DFT results

Calculations on monoclinic PbSeS (P2/m) (superlattice period 1 + 1) with QSGW yield a calculated band gap E_g of 0.97 eV.